Relaxed structures from a DFT study of Ti on Ga's site at the threading mixed (a+c) dislocation in GaN (P63mc)

They can include metastable forms and reference structures, such as a clean host or a free molecule. Learned potentials proposed many of the starting structures, and made any amorphous part.

The defect in the dipole's cell (Ga335N336Ti, charge +1), relaxed in r2SCAN:
672
Lattice="19.2073 -19.3712 2.4399 18.9034 19.3712 -3.2153 0 0 10.3674" pbc="T T T"
N 21.72 9.216 -1.775
N 16.975 11.987 -1.84
N 23.35 11.996 -1.792
N 15.513 14.83 -1.766
N 20.187 11.982 -1.746
N 18.756 14.764 -1.637
N 21.941 14.763 -1.627
Ga 28.045 7.454 -1.521
Ga 13.691 10.144 -1.528
Ga 15.304 7.278 -1.371
Ga 26.458 10.166 -1.379
N 20.644 17.537 -1.418
N 17.466 17.57 -1.419
Ga 16.911 10.107 -1.257
Ga 15.369 12.933 -1.277
Ga 24.917 7.43 -1.21
Ga 23.31 10.16 -1.18
Ga 24.951 12.918 -1.186
Ga 26.618 4.726 -1.142
Ga 18.556 7.345 -1.135
Ga 21.763 7.389 -1.087
Ga 20.129 10.13 -1.14
Ga 18.6 12.894 -1.107
Ga 21.793 12.907 -1.081
Ga 17.2 15.699 -0.973
Ga 20.336 4.612 -0.917
Ga 23.507 4.655 -0.949
Ga 20.389 15.674 -0.923
Ga 28.588 2.106 -0.817
Ga 25.443 1.935 -0.717
Ga 19.103 18.455 -0.697
Ga 35.348 0.978 -0.62
Ga 32.21 1.262 -0.621
Ga 19.137 1.823 -0.631
Ga 22.293 1.871 -0.646
Ga 30.297 -0.477 -0.52
Ga 24.194 -0.878 -0.35
Ga 27.305 -0.751 -0.381
N 32.573 4.784 -0.39
N 7.087 4.648 -0.276
Ga 12.852 0.539 -0.127
Ga 34.173 3.785 -0.122
N 10.36 4.58 -0.106
N 8.869 7.406 -0.055
Ga 9.888 0.843 0.033
Ga 6.741 0.915 0.043
Ti 29.42 -3.459 0.085
Ga 3.579 0.923 0.057
N 10.535 10.226 0.12
N 31.286 -4.399 0.209
N 29.552 4.811 0.248
N 12.124 7.326 0.233
Ga 16.788 -3.8 0.307
Ga 5.451 3.7 0.267
Ga 8.66 3.667 0.336
N 13.723 4.407 0.409
N 27.982 7.477 0.419
N 13.742 10.15 0.446
Ga 7.215 6.474 0.458
Ga 11.931 3.573 0.562
Ga 10.431 6.413 0.649
N 15.338 7.271 0.602
N 26.411 10.188 0.565
N 12.205 -4.771 0.717
Ga 31.189 4.102 0.692
N 24.894 7.423 0.736
N 16.931 10.113 0.709
N 15.405 12.955 0.695
Ga 15.399 -6.588 0.823
Ga 31.295 -6.305 0.779
N 26.592 4.699 0.799
N 18.572 7.327 0.827
N 20.126 10.134 0.816
N 23.286 10.17 0.77
N 24.904 12.95 0.763
N 10.647 -7.435 0.874
N 17.132 4.5 0.927
Ga 29.608 6.617 0.869
N 21.763 7.377 0.866
Ga 12.085 9.196 0.889
N 18.595 12.915 0.853
N 21.765 12.93 0.872
N 33.484 -1.666 1.03
N 20.362 4.581 1.042
N 23.518 4.63 1.001
Ga 13.679 6.282 1.029
N 17.197 15.729 0.987
N 20.355 15.707 1.032
N 28.648 2.023 1.133
Ga 28.024 9.28 1.05
Ga 13.762 11.979 1.124
N 7.558 -7.384 1.23
Ga 13.847 -4.062 1.177
N 25.475 1.898 1.241
Ga 15.302 9.147 1.21
Ga 12.28 -6.583 1.325
N 9.232 -4.663 1.262
Ga 33.186 -3.537 1.306
N 35.366 1.023 1.339
N 32.248 1.328 1.319
N 16.01 1.637 1.349
N 19.164 1.78 1.328
N 22.323 1.838 1.311
Ga 26.505 6.542 1.302
Ga 24.887 9.254 1.335
N 19.062 18.496 1.256
N 30.289 -0.517 1.401
Ga 28.193 3.852 1.386
Ga 16.964 6.39 1.41
Ga 18.529 9.189 1.415
Ga 16.973 11.961 1.379
Ga 23.356 11.993 1.443
Ga 10.697 -9.237 1.489
N 6.171 -4.605 1.496
Ga 20.198 6.448 1.548
Ga 23.375 6.485 1.512
Ga 21.729 9.225 1.457
Ga 20.182 11.971 1.481
Ga 15.579 14.78 1.46
N 11.206 -1.983 1.559
N 21.067 -0.963 1.646
N 24.213 -0.914 1.603
N 27.3 -0.782 1.563
Ga 15.606 3.507 1.586
Ga 18.758 14.74 1.588
Ga 21.931 14.747 1.603
N 8.066 -1.846 1.683
N 14.763 -1.364 1.698
N 17.897 -1.057 1.713
Ga 18.812 3.65 1.74
Ga 25.129 3.751 1.667
Ga 9.172 -6.502 1.773
Ga 10.836 -3.821 1.844
N 29.124 -3.425 1.843
N 4.907 -1.829 1.764
Ga 35.157 -0.854 1.765
N 12.834 0.571 1.802
Ga 21.995 3.702 1.759
N 34.145 3.861 1.812
Ga 17.461 17.542 1.809
Ga 20.625 17.516 1.81
N 22.998 -3.707 1.921
N 26.156 -3.662 1.942
Ga 32.099 -0.58 1.886
N 19.859 -3.75 2.006
N 3.604 0.946 2.012
N 6.765 0.944 1.997
N 9.903 0.887 1.984
Ga 23.956 0.962 2.024
Ga 27.13 1.087 1.963
Ga 30.375 1.53 2.013
N 23.076 -14.721 2.126
Ga 7.778 -3.705 2.133
Ga 17.667 0.829 2.097
Ga 20.799 0.912 2.066
Ga 33.858 2.01 2.127
N 19.906 -14.721 2.192
N 21.62 -6.488 2.176
N 24.812 -6.457 2.157
N 16.765 -3.883 2.243
Ga 14.655 0.576 2.246
N 5.477 3.725 2.225
N 21.635 -11.98 2.267
N 24.835 -11.963 2.253
N 23.272 -9.225 2.255
N 26.494 -9.19 2.32
N 28.061 -6.382 2.315
Ga 4.649 -3.688 2.259
Ga 25.841 -1.77 2.337
Ga 28.954 -1.563 2.263
N 8.692 3.704 2.298
N 16.787 -14.659 2.381
N 18.478 -11.97 2.426
N 20.095 -9.249 2.351
N 18.473 -6.54 2.361
Ga 19.543 -1.884 2.427
Ga 22.693 -1.835 2.362
Ga 12.882 -1.402 2.402
Ga 9.713 -1 2.384
N 7.239 6.495 2.418
Ga 19.62 -18.448 2.534
Ga 16.387 -2.037 2.525
Ga 3.363 -0.919 2.497
Ga 6.532 -0.927 2.454
N 11.966 3.601 2.522
N 31.061 3.746 2.503
N 16.939 -9.258 2.609
Ga 24.614 -4.582 2.642
N 10.468 6.435 2.616
Ga 21.483 -15.681 2.727
N 15.339 -11.937 2.742
Ga 21.469 -4.624 2.674
Ga 27.814 -4.482 2.737
Ga 11.569 1.701 2.716
Ga 8.392 1.821 2.728
Ga 2.057 1.851 2.74
Ga 5.222 1.855 2.716
Ga 18.344 -15.674 2.839
Ga 23.232 -7.373 2.832
N 15.341 -6.56 2.761
N 31.394 -6.315 2.764
Ga 18.379 -4.686 2.846
N 29.548 6.54 2.806
Ga 20.067 -12.918 2.939
Ga 23.228 -12.904 2.853
Ga 21.698 -10.154 2.932
Ga 24.876 -10.122 2.91
Ga 20.085 -7.412 2.94
Ga 26.436 -7.322 2.892
Ga 7.106 4.618 2.946
Ga 32.672 4.676 2.858
N 12.124 9.2 2.861
Ga 28.088 -10.106 3.045
N 13.79 -9.239 3.001
N 13.727 -3.776 2.994
N 13.738 6.298 3.007
N 27.975 9.246 2.991
Ga 18.553 -10.164 3.111
Ga 10.364 4.532 3.107
N 13.74 12.049 3.092
Ga 16.942 -12.885 3.171
N 12.208 -11.892 3.188
Ga 16.968 -7.442 3.225
Ga 29.681 -7.262 3.17
N 26.451 6.492 3.245
Ga 8.854 7.382 3.161
N 15.322 9.162 3.181
N 12.218 -6.525 3.264
Ga 15.315 -4.722 3.319
N 33.237 -3.542 3.261
N 28.097 3.745 3.327
N 24.859 9.235 3.282
Ga 10.492 10.191 3.329
N 16.977 11.986 3.344
Ga 15.416 -10.143 3.438
N 10.641 -9.204 3.43
N 16.986 6.375 3.375
Ga 12.084 7.292 3.443
N 18.538 9.19 3.376
N 21.721 9.215 3.409
N 20.188 11.982 3.438
N 23.35 11.996 3.392
N 15.52 14.831 3.422
N 15.54 3.521 3.523
Ga 29.697 4.748 3.494
N 20.187 6.425 3.505
N 23.342 6.451 3.462
N 18.758 14.764 3.549
Ga 13.835 -12.798 3.583
Ga 31.778 -4.665 3.648
N 25.07 3.687 3.613
Ga 13.759 4.413 3.645
N 21.942 14.763 3.557
Ga 13.842 -7.444 3.66
N 9.111 -6.46 3.716
N 35.131 -0.818 3.717
N 18.77 3.62 3.698
N 21.948 3.657 3.712
Ga 28.045 7.453 3.663
Ga 13.695 10.137 3.664
N 10.74 -3.736 3.779
N 32.094 -0.587 3.818
Ga 15.305 7.276 3.814
Ga 26.458 10.166 3.805
N 20.645 17.537 3.766
N 17.468 17.569 3.767
Ga 12.27 -10.104 3.858
N 27.088 0.989 3.924
N 30.298 1.353 3.946
Ga 16.913 10.106 3.929
Ga 15.372 12.932 3.91
Ga 12.353 -4.726 3.963
N 17.62 0.788 4.047
N 20.75 0.862 4.019
N 23.904 0.902 3.98
Ga 26.62 4.722 4.042
Ga 18.557 7.344 4.049
Ga 24.918 7.428 3.974
Ga 20.13 10.129 4.044
Ga 23.311 10.16 4.004
Ga 24.951 12.918 3.998
Ga 10.714 -7.414 4.119
N 7.71 -3.655 4.078
N 33.848 2.085 4.076
Ga 17.087 4.55 4.141
Ga 21.764 7.388 4.097
Ga 18.601 12.894 4.078
Ga 21.794 12.907 4.103
N 4.596 -3.648 4.21
N 28.979 -1.763 4.219
N 14.618 0.549 4.179
Ga 23.51 4.652 4.235
Ga 17.197 15.698 4.217
N 22.657 -1.888 4.317
N 25.823 -1.839 4.293
Ga 33.497 -1.705 4.266
N 12.827 -1.325 4.338
N 9.653 -0.947 4.344
Ga 20.337 4.611 4.267
Ga 20.389 15.674 4.262
N 19.499 -1.939 4.381
N 6.473 -0.879 4.409
Ga 28.596 2.095 4.373
N 19.64 -18.42 4.49
Ga 7.586 -7.383 4.471
Ga 9.263 -4.689 4.506
N 16.387 -2.115 4.475
N 3.312 -0.878 4.451
Ga 22.297 1.869 4.538
Ga 25.453 1.923 4.471
Ga 19.104 18.455 4.487
N 21.432 -4.664 4.625
N 24.626 -4.617 4.601
Ga 35.351 0.981 4.565
Ga 32.208 1.258 4.567
Ga 15.988 1.711 4.572
Ga 19.139 1.822 4.553
N 21.501 -15.658 4.68
Ga 6.168 -4.62 4.732
N 27.913 -4.538 4.702
Ga 30.312 -0.516 4.658
N 11.505 1.788 4.674
N 2.008 1.891 4.693
N 5.178 1.896 4.67
N 8.352 1.871 4.685
N 18.347 -15.644 4.788
N 23.239 -12.887 4.807
N 23.218 -7.386 4.787
N 18.307 -4.743 4.791
Ga 11.154 -2.071 4.793
Ga 24.206 -0.88 4.836
Ga 27.349 -0.8 4.798
N 32.569 4.78 4.792
N 20.06 -12.902 4.888
N 21.686 -10.15 4.883
N 24.887 -10.116 4.867
N 20.044 -7.431 4.887
N 26.453 -7.334 4.855
Ga 8.036 -1.88 4.91
Ga 14.735 -1.284 4.936
Ga 17.879 -0.997 4.936
Ga 21.049 -0.924 4.874
N 7.087 4.647 4.908
N 28.116 -10.104 5.01
Ga 4.883 -1.85 4.993
N 16.912 -12.864 5.113
N 18.519 -10.164 5.055
N 29.731 -7.278 5.141
Ga 12.853 0.539 5.056
Ga 34.172 3.785 5.061
N 10.36 4.579 5.078
N 8.868 7.404 5.128
Ga 18.105 -17.505 5.25
N 16.9 -7.474 5.167
Ga 19.852 -3.71 5.24
Ga 22.993 -3.673 5.152
Ga 26.189 -3.619 5.166
Ga 9.888 0.843 5.216
Ga 3.58 0.924 5.241
Ga 6.741 0.916 5.227
N 15.2 -4.814 5.256
N 10.531 10.216 5.302
Ga 19.959 -14.754 5.427
Ga 23.112 -14.748 5.355
N 15.359 -10.164 5.379
Ga 21.619 -6.461 5.408
Ga 24.795 -6.427 5.382
Ga 29.464 -3.529 5.366
N 29.552 4.807 5.432
N 12.124 7.325 5.417
N 13.763 -12.852 5.523
Ga 21.664 -11.99 5.501
Ga 24.843 -11.973 5.479
Ga 23.276 -9.214 5.485
Ga 26.476 -9.187 5.543
Ga 28.022 -6.37 5.528
N 31.386 -4.418 5.453
Ga 16.789 -3.8 5.49
Ga 5.451 3.7 5.451
Ga 8.66 3.666 5.519
Ga 16.861 -14.708 5.622
Ga 20.12 -9.239 5.588
N 13.767 -7.481 5.6
Ga 18.493 -6.512 5.602
N 13.725 4.406 5.594
Ga 7.214 6.473 5.641
N 27.982 7.476 5.603
N 13.739 10.159 5.634
Ga 18.529 -11.987 5.666
Ga 11.932 3.573 5.746
N 26.411 10.188 5.749
N 12.207 -10.137 5.797
Ga 10.431 6.413 5.833
N 15.338 7.274 5.786
Ga 16.985 -9.269 5.851
N 12.205 -4.771 5.901
Ga 31.188 4.096 5.882
N 24.894 7.423 5.919
N 16.93 10.114 5.893
N 15.397 12.954 5.876
N 24.903 12.95 5.946
Ga 15.402 -11.976 5.984
Ga 15.399 -6.588 6.006
Ga 31.291 -6.341 5.998
N 26.593 4.697 5.983
N 18.572 7.327 6.011
N 21.764 7.377 6.05
N 20.125 10.134 6
N 23.285 10.17 5.953
N 18.591 12.914 6.036
N 10.647 -7.436 6.058
N 17.132 4.501 6.111
Ga 29.608 6.614 6.052
Ga 12.086 9.197 6.072
N 21.763 12.93 6.056
Ga 13.847 -9.27 6.245
N 33.49 -1.668 6.219
N 20.363 4.581 6.226
N 23.52 4.628 6.186
Ga 13.679 6.282 6.212
Ga 28.024 9.279 6.234
N 17.17 15.724 6.176
N 20.347 15.706 6.217
N 28.648 2.021 6.32
Ga 13.739 12.008 6.307
Ga 12.276 -11.932 6.431
N 7.558 -7.385 6.414
N 9.232 -4.664 6.446
Ga 13.847 -4.063 6.36
N 25.484 1.888 6.426
Ga 15.298 9.154 6.393
N 19.056 18.494 6.441
Ga 12.28 -6.583 6.509
Ga 33.169 -3.544 6.49
N 35.367 1.023 6.523
N 32.247 1.327 6.505
N 16.011 1.637 6.532
N 19.166 1.78 6.512
N 22.327 1.836 6.495
Ga 26.505 6.541 6.485
Ga 24.887 9.253 6.519
N 30.287 -0.518 6.584
Ga 28.193 3.849 6.571
Ga 16.963 6.391 6.594
Ga 18.527 9.191 6.598
Ga 21.729 9.225 6.64
Ga 16.965 11.966 6.561
Ga 23.354 11.993 6.626
Ga 15.521 14.782 6.632
Ga 10.697 -9.238 6.673
N 6.172 -4.605 6.68
N 11.206 -1.983 6.743
N 27.343 -0.824 6.744
Ga 20.198 6.448 6.732
Ga 23.375 6.484 6.696
Ga 20.179 11.973 6.665
N 21.072 -0.964 6.83
N 24.227 -0.918 6.789
Ga 15.606 3.508 6.769
Ga 25.133 3.745 6.849
Ga 18.742 14.74 6.769
Ga 21.926 14.747 6.787
N 4.908 -1.829 6.948
N 8.066 -1.846 6.867
N 14.764 -1.363 6.882
N 17.899 -1.057 6.897
Ga 18.812 3.65 6.924
Ga 21.997 3.701 6.942
Ga 9.172 -6.502 6.957
Ga 10.836 -3.821 7.027
Ga 35.157 -0.854 6.951
N 12.835 0.571 6.985
N 34.146 3.863 6.994
Ga 17.45 17.538 6.989
Ga 20.62 17.516 6.993
N 23.014 -3.708 7.106
N 26.201 -3.666 7.124
Ga 32.099 -0.585 7.067
Ga 27.141 1.06 7.135
N 18.056 -17.457 7.203
N 19.865 -3.75 7.19
N 3.604 0.946 7.196
N 6.765 0.944 7.181
N 9.903 0.887 7.168
Ga 20.801 0.912 7.249
Ga 23.96 0.959 7.207
Ga 30.365 1.499 7.187
N 23.077 -14.721 7.309
N 24.816 -6.457 7.34
Ga 7.778 -3.705 7.316
N 29.399 -3.492 7.282
Ga 17.668 0.829 7.281
Ga 33.857 2.011 7.309
N 19.906 -14.72 7.376
N 24.834 -11.963 7.437
N 23.273 -9.224 7.438
N 21.622 -6.488 7.36
N 16.768 -3.883 7.427
Ga 4.649 -3.688 7.443
Ga 14.656 0.577 7.43
N 5.477 3.725 7.408
N 21.635 -11.979 7.451
N 20.095 -9.248 7.535
N 26.493 -9.19 7.505
N 18.473 -6.54 7.545
N 28.063 -6.391 7.496
Ga 22.701 -1.836 7.544
Ga 25.859 -1.777 7.518
Ga 29.001 -1.618 7.473
N 8.692 3.704 7.482
N 16.787 -14.659 7.565
N 18.478 -11.97 7.61
Ga 19.547 -1.884 7.61
Ga 12.883 -1.402 7.586
Ga 9.713 -1 7.568
Ga 6.532 -0.927 7.638
N 7.239 6.495 7.602
Ga 19.623 -18.446 7.718
Ga 16.389 -2.037 7.708
Ga 3.363 -0.919 7.681
N 11.967 3.601 7.705
N 31.065 3.756 7.693
N 16.939 -9.258 7.793
Ga 24.639 -4.58 7.821
N 10.468 6.435 7.8
Ga 21.484 -15.68 7.911
N 15.338 -11.938 7.926
N 15.341 -6.56 7.945
Ga 21.477 -4.623 7.856
Ga 27.88 -4.478 7.896
Ga 11.569 1.701 7.9
Ga 8.392 1.821 7.912
Ga 2.057 1.851 7.923
Ga 5.223 1.855 7.9
Ga 18.344 -15.673 8.023
Ga 23.228 -12.904 8.037
Ga 23.234 -7.37 8.016
N 31.377 -6.331 7.958
Ga 18.382 -4.686 8.029
Ga 32.675 4.682 8.042
N 29.548 6.544 7.99
N 12.122 9.201 8.045
Ga 20.067 -12.917 8.123
Ga 21.698 -10.153 8.116
Ga 24.876 -10.121 8.093
Ga 20.087 -7.411 8.124
Ga 26.44 -7.319 8.073
Ga 7.106 4.618 8.13
Ga 28.086 -10.11 8.228
N 13.79 -9.24 8.184
N 13.728 -3.776 8.177
N 13.738 6.299 8.19
N 27.975 9.247 8.174
Ga 18.554 -10.163 8.294
Ga 10.364 4.533 8.29
Ga 8.854 7.383 8.345
N 13.734 12.058 8.277
Ga 16.942 -12.885 8.355
N 12.207 -11.893 8.371
Ga 16.968 -7.441 8.408
Ga 29.673 -7.275 8.354
N 12.218 -6.525 8.448
N 33.179 -3.552 8.446
N 26.45 6.494 8.428
N 15.32 9.165 8.364
Ga 15.316 -4.722 8.502
N 28.096 3.753 8.51
N 24.858 9.236 8.465
Ga 10.493 10.193 8.514
Ga 15.416 -10.143 8.621
N 10.641 -9.204 8.614
N 16.985 6.377 8.559
N 23.341 6.453 8.645
Ga 12.083 7.293 8.627
N 18.537 9.191 8.559
Ga 31.546 -4.538 8.679
N 15.539 3.521 8.707
Ga 29.699 4.753 8.676
N 20.186 6.426 8.688
Ga 13.834 -12.8 8.766
Ga 13.842 -7.444 8.844
N 25.067 3.693 8.795
Ga 13.758 4.413 8.828
N 9.11 -6.46 8.9
N 35.117 -0.821 8.902
N 18.769 3.621 8.881
N 21.946 3.658 8.896
Ga 12.27 -10.104 9.042
N 10.739 -3.736 8.962
N 32.078 -0.583 9.003
Ga 12.353 -4.726 9.147
N 27.072 1.007 9.096
N 30.294 1.369 9.126
N 17.619 0.788 9.23
N 20.747 0.862 9.202
N 23.899 0.905 9.163
Ga 10.714 -7.414 9.303
N 7.709 -3.655 9.262
N 33.848 2.086 9.258
Ga 17.086 4.55 9.324
N 4.593 -3.648 9.394
N 28.924 -1.695 9.44
Ga 33.476 -1.718 9.436
N 14.617 0.55 9.362
N 22.649 -1.889 9.498
N 25.811 -1.836 9.475
N 12.827 -1.325 9.521
N 9.653 -0.947 9.527
N 19.495 -1.939 9.564
N 3.309 -0.879 9.635
N 6.472 -0.879 9.593
N 19.641 -18.42 9.674
Ga 7.585 -7.383 9.655
Ga 9.262 -4.689 9.69
N 16.386 -2.115 9.658
N 21.428 -4.666 9.807
N 24.615 -4.618 9.78
Ga 15.987 1.711 9.755
N 21.501 -15.658 9.864
Ga 6.166 -4.62 9.916
N 27.889 -4.536 9.886
N 11.505 1.788 9.858
N 2.006 1.89 9.877
N 5.177 1.896 9.854
N 8.352 1.871 9.868
N 18.348 -15.644 9.972
N 23.239 -12.887 9.991
N 23.218 -7.386 9.971
N 26.453 -7.332 10.04
N 18.305 -4.744 9.974
Ga 11.153 -2.071 9.977
N 20.06 -12.902 10.072
N 21.686 -10.15 10.067
N 24.886 -10.116 10.051
N 20.043 -7.432 10.071
Ga 8.035 -1.88 10.094
Ga 14.734 -1.284 10.12
Ga 17.877 -0.996 10.119
Ga 21.044 -0.923 10.057
N 18.519 -10.164 10.239
N 28.116 -10.104 10.195
Ga 4.881 -1.851 10.177
N 16.913 -12.864 10.296
N 29.726 -7.28 10.329
Ga 22.984 -3.673 10.333
Ga 18.105 -17.505 10.434
N 16.9 -7.473 10.351
N 15.199 -4.814 10.439
Ga 19.849 -3.71 10.423
Ga 26.16 -3.613 10.355
Ga 23.113 -14.748 10.539
Ga 19.959 -14.754 10.61
N 15.36 -10.163 10.562
Ga 21.618 -6.462 10.592
Ga 24.793 -6.426 10.566
N 13.765 -12.847 10.706
Ga 21.664 -11.989 10.684
Ga 24.843 -11.973 10.662
Ga 23.276 -9.213 10.668
Ga 26.475 -9.187 10.725
Ga 28.021 -6.381 10.722
Ga 16.862 -14.708 10.805
Ga 18.529 -11.987 10.849
Ga 20.12 -9.239 10.772
N 13.767 -7.48 10.784
Ga 18.493 -6.511 10.785
N 12.207 -10.136 10.981
Ga 16.986 -9.268 11.035
Ga 15.403 -11.974 11.167
Ga 13.847 -9.269 11.428
Ga 12.277 -11.93 11.614
N 18.054 -17.459 12.387
